DFT results

[r²SCAN+rVV10] C9H15NO (space group P2_1, No. 4): distance to the next valence band = 0.02 eV
[r²SCAN+rVV10] CeAg2HgCl8 (space group P2/m): distance to the next valence band = 0.01 eV
[r²SCAN+rVV10] CuFr5O2Se (space group P4/mmm, No. 123): distance to the next valence band = 0.00 eV
[r²SCAN+rVV10] SmRbGeS4 (space group P2_1/m, No. 11): distance to the next valence band = 0.25 eV
[r²SCAN+rVV10] InSmBa2Te5 (space group Cmc2_1, No. 36): distance to the next valence band = 0.00 eV
[DFT (r2SCAN)] V2CaRb2O7 (space group P2_1/c, No. 14): distance to the next valence band = 0.00 eV
[DFT (r2SCAN)] SrAgRhF6 (space group P312): distance to the next valence band = 0.00 eV
[DFT (r2SCAN)] Rh3RbS5 (space group C2/m, No. 12): distance to the next valence band = 0.15 eV
[DFT (r2SCAN)] Ba5P3O12Br (space group P6_3/m, No. 176): distance to the next valence band = 0.00 eV
[DFT (r2SCAN)] PtHgMgO4 (space group Imma, No. 74): distance to the next valence band = 0.00 eV
[DFT (r2SCAN)] TiSc3K3S8 (space group R-3m, No. 166): distance to the next valence band = 0.00 eV
[DFT (r2SCAN)] SnLi2S3 (space group C2/c, No. 15): distance to the next valence band = 0.01 eV
[DFT (r2SCAN)] PtCdBi2O6 (space group R3, No. 146): distance to the next valence band = 0.45 eV
[DFT (r2SCAN)] ZnBi2O4 (space group P4_2/mbc, No. 135): distance to the next valence band = 0.00 eV
[DFT (r2SCAN)] ordered K0.5Na1.5SeO3 (space group P-3, No. 147): distance to the next valence band = 0.53 eV
[r²SCAN+rVV10] C2H8CdCl3N (space group P2_1/c, No. 14): distance to the next valence band = 0.00 eV
[r²SCAN+rVV10] VNa3Se4 (space group P-43m, No. 215): distance to the next valence band = 0.00 eV
[r²SCAN+rVV10] HfKSe2F (space group P2_1/m, No. 11): distance to the next valence band = 0.20 eV
[DFT (r2SCAN)] In3KCs2F12 (space group R-3m, No. 166): distance to the next valence band = 0.00 eV
[r²SCAN+rVV10] SnLiNaAs2 (space group C2/m, No. 12): distance to the next valence band = 0.19 eV
[r²SCAN+rVV10] MgCd3S4 (space group P-43m): distance to the next valence band = 0.00 eV
[DFT (r2SCAN)] SrLa2GeN4 (space group Cmcm): distance to the next valence band = 0.00 eV
[DFT (r2SCAN)] ordered Ge0.5Si0.5S2 (space group I-4, No. 82): distance to the next valence band = 0.19 eV
[r²SCAN+rVV10] N (space group R-3c, No. 167): distance to the next valence band = 0.01 eV
[r²SCAN+rVV10] Cs4RbBr5 (space group I4/mmm): distance to the next valence band = 0.00 eV
[r²SCAN+rVV10] CeAgLiBr6 (space group P-31c, No. 163): distance to the next valence band = 0.00 eV
[DFT (r2SCAN)] NaGeSbO5 (space group C2/c): distance to the next valence band = 0.24 eV
[DFT (r2SCAN)] BiVO4 (space group C2/c): distance to the next valence band = 0.38 eV
[DFT (r2SCAN)] PrMo2SbO9 (space group C2/c): distance to the next valence band = 0.00 eV
[r²SCAN+rVV10] C5H9NO4 (space group Ibam, No. 72): distance to the next valence band = 0.00 eV
[DFT (r2SCAN)] CsUTaO6 (space group Imma): distance to the next valence band = 0.01 eV
[DFT (r2SCAN)] CaO2H2 (space group C2/c, No. 15): distance to the next valence band = 0.05 eV